Q: What does B2GP-PLYP-D3(BJ)//ωB97X-D3(BJ) give for gaseous AlH2(OH) (name: dihydrido(hydroxo)aluminium) (remark: not checked against measurements)?
A: The vertical ionisation energy (VIE) is 11.10 eV and the first adiabatic ionization energy is 10.31 eV.